Calculations on the recoil ejection of NH4 from the surface of aminated monoclinic HfO2(001), with 3.8 bridging NH2 and 3.8 bridging OH per nm², then modified (added HCl: 5.7 per nm²) (non-covalently held NH4, kicked as one body along the outward surface normal, N depth 0.54 Å from the topmost atom, 1.06 nm² cell, 0 K) with RPBE on r²SCAN geometries (remark: not checked against measurements; it's an ion on the surface but leaves neutral, so this includes moving an electron) yield an unrelaxed removal energy of neutral NH4 (all atoms fixed) of 4.75 eV.